Calculated properties

compound & system & method & remark & He ion energy at which the maximum energy transfer equals the threshold recoil energy [eV] & Ne ion energy at which the maximum energy transfer equals the threshold recoil energy [eV] & Ar ion energy at which the maximum energy transfer equals the threshold recoil energy [eV] & Kr ion energy at which the maximum energy transfer equals the threshold recoil energy [eV] & Xe ion energy at which the maximum energy transfer equals the threshold recoil energy [eV] & minimum incident electron energy to transfer the threshold recoil energy [keV] \\
\hline
F/Al(100) at a coverage of 9.4 atoms/nm² & recoil ejection of F from the surface, F knocked outward at 0° to the surface normal, no atom higher, 1 F-Al bond to the substrate, 1.27 nm² supercell at 0 K & r2SCAN molecular dynamics & this method missed its lab check on differences between elements' cohesive energies; from the kinematics of one elastic head-on hit from behind, so not a sputtering threshold & 14.5 & 8.34 & 9.53 & 13.8 & 18.9 & 67.6 \\
initially bare Mo(100), then modified (added Cl: 2.5 per nm²) & recoil ejection of Cl from the surface, kick along the outward normal to the Cl atom, which has 2 Cl-Mo bonds to the surface and is outermost, 0.79 nm² cell at 0 K & r2SCAN molecular dynamics & this method missed its lab check on differences between elements' cohesive energies; the fragment may still share charge with the slab where its flight was stopped; from the kinematics of one elastic head-on hit from behind, so not a sputtering threshold & 13.2 & 5.22 & 4.84 & 5.77 & 7.20 & 72.7 \\